First-principles data

According to r²SCAN+U, tetragonal BaGdAgFeO$_{5}$ (P4mm, No. 99) has an energy of formation of -2.25 eV/atom.